Calculated properties

Q: What does RPBE ΔSCF on r2SCAN+rVV10 geometries give for a Br atom (bonded to 3 Ru of the surface) of reacted HBr (split into Br (on Ru) and H (on Ru)) on Ru(0001) slab with an ordered (2×2) overlayer of O adatoms in threefold hcp positions (¼ monolayer) (adsorbed at a surface density of 0.99 × 10¹⁴ per cm²) (remark: other products may be lower)?
A: The core-level Br 3d5/2 binding energy (from the Fermi level, calibrated to one measured line) is 69.21 eV.

Q: What does r2SCAN ΔSCF on r2SCAN+rVV10 geometries give for a Br atom (bonded to 3 Cu of the surface) of reacted SiBr4 (split into Br3Si (on Cu) and Br (on Cu)) on bare Cu(111) surface (adsorbed at a surface density of 1.14 × 10¹⁴ per cm²) (remark: its lab check passed, but had no case like this; other products may be lower)?
A: The core-level Br 3d5/2 binding energy (from the Fermi level, calibrated to one measured line) is 68.72 eV.